DFT results

* BC2V6 (R-3, #148): HSE06 density of states N(E) averaged over approximately E_F ± 0.4 eV 0.453 states/eV per atom
* YTiIr2Al (I-4m2), (100) surface, 4.0 Å film: r2SCAN calculated electronic band gap 0.00 eV